First-principles data

crystal	symmetry	theory	calculated density [g/cm^3]	signed distance to the hull of all other phases (positive above) [meV per atom]	cohesion energy [eV atom⁻¹]	DOS at E_F [per eV per atom]
orthorhombic La2Sc3Ni5	Pmm2, orthorhombic	DFT-r2SCAN	6.41	23	4.69	0.78
monoclinic Cu2TaO4	Cc, monoclinic	DFT-r2SCAN	7.35	72	5.68	0.15
monoclinic GeV3OS4	Pm, monoclinic	r2SCAN+rVV10	4.11	119	5.02	0.12
CuZnCoFeS4	P-4m2	r2SCAN+rVV10	4.34	227	3.91	0.43